Computed values

rutile vanadium(IV) oxide (1 0 0) surface, film thickness 6.8 Å by DFT-PBE → surface formation energy 0.67 J/m²